Ru (21-30) GB (configuration 2) with a vacancy at its compressed site / r2SCAN (VASP, on a learned potential's structure, coarse mesh) / mean segregation energy ΔE_seg per point defect -0.92 eV / boundary energy γ 2.84 J m⁻²
a (11-24) grain boundary in Ru with S in hole 1, in a 2-fold cell / PET-MAD (a learned potential) / mean segregation energy ΔE_seg per point defect -1.77 eV / boundary energy γ 1.26 J m⁻² / excess volume 0.455 Å
Σ7(123) W GB whose interstitial site 1 is occupied by S / r2SCAN (VASP, on a learned potential's structure, mesh ang: 32) / mean segregation energy ΔE_seg per point defect -3.47 eV
Σ = 3 (112) boundary in molybdenum with S_Mo at the site of large free volume / PET-MAD (a learned potential, grain ang: 16, relaxed ang: 11) / mean segregation energy ΔE_seg per point defect -1.03 eV / boundary energy γ -0.754 J m⁻² / excess volume 0.907 Å
Σ5 twist (100) grain boundary in Cu, second form, with C in hole 1 and C in hole 3 / PET-MAD (a learned potential) / mean segregation energy ΔE_seg per point defect -0.533 eV / boundary energy γ 0.521 J m⁻² / excess volume 0.619 Å
Ru (10-12) grain boundary with O at interstitial site 1 and C at interstitial site 3 / PET-MAD (a learned potential) / mean segregation energy ΔE_seg per point defect -0.8 eV / boundary energy γ -0.753 J m⁻² / excess volume 0.926 Å
Σ27(115) Cu GB with O_i in each of cavities 1 and 3 / PET-MAD (a learned potential) / mean segregation energy ΔE_seg per point defect -0.913 eV / boundary energy γ -0.985 J m⁻² / excess volume 0.754 Å
Σ11(332) copper grain boundary with carbon occupying interstice 1 and sulfur replacing the host atom at the spacious site / PET-MAD (a learned potential) / mean segregation energy ΔE_seg per point defect 0.0801 eV / boundary energy γ 0.854 J m⁻² / excess volume 0.923 Å